First-principles data

crystal  space group  case  theory  remark  result  experimental value
Sr2ZnAsBi  #11  neutral Ar_i, calculated in a cell of 30 atoms  HSE  -  computed widest gap in the density of states around EF 0.797 eV; computed electronic gap between occupied and empty levels 0.797 eV  -
YSiTe3  #162  P_Te, 1 in every 18 substituted  HSE06+D3(BJ)  -  computed widest gap in the density of states around EF 1.301 eV; computed electronic gap between occupied and empty levels 0.000 eV  -
chalcopyrite AgInS2  I-42d  Bi substituting for S, 1 in 16  HSE  -  computed widest gap in the density of states around EF 0.965 eV; computed electronic gap between occupied and empty levels 0.965 eV; total spin moment per cell 1 μ_B; largest local magnetic moment (spin contribution) 0.326 μ_B  undoped AgInS2 (chalcopyrite, I-42d): band gap = 1.9 eV (direct, at unspecified low temperature, electroreflectance)
SnPb4S4Se  #5  -  HSE  doubtful: the cell's symmetry or starting geometry may have kept it from a lower structure  computed widest gap in the density of states around EF 0.515 eV; computed electronic gap between occupied and empty levels 0.515 eV  -
In3Sc5N8  #160  Pb_In (site 1 of 3), 1 in every 9 substituted  HSE  doubtful: the k-mesh, or the interpolation on it, may be too coarse  computed widest gap in the density of states around EF 1.154 eV  -
IrPTe  #61  As_P, 1 in every 8 substituted  HSE  -  computed widest gap in the density of states around EF 1.563 eV; computed electronic gap between occupied and empty levels 1.563 eV  -
HgCa2Br6  #12  neutral Hg_i, calculated in a cell of 27 atoms  RS-DDH  doubtful  computed widest gap in the density of states around EF 2.780 eV  -
CaSb2O4  #12  neutral Li_i, calculated in a cell of 28 atoms  DD-PBE0  -  computed widest gap in the density of states around EF 2.423 eV; computed electronic gap between occupied and empty levels 1.363 eV; total spin moment per cell 1 μ_B; largest local magnetic moment (spin contribution) 0.070 μ_B  -
LaNa2SbTe4  #10  -  HSE  -  computed widest gap in the density of states around EF 1.351 eV; computed electronic gap between occupied and empty levels 1.351 eV  -
AgAuS  P21/m  Te substituting for S, 1 in 12  LDA  -  computed widest gap in the density of states around EF 0.263 eV; computed electronic gap between occupied and empty levels 0.263 eV  -
SnPb4S3Se2  #44  -  HSE  -  computed widest gap in the density of states around EF 0.535 eV; computed electronic gap between occupied and empty levels 0.535 eV  -
cubic perovskite cesium calcium hydride  -  -  r²SCAN  -  computed widest gap in the density of states around EF 3.633 eV; computed electronic gap between occupied and empty levels 3.633 eV  -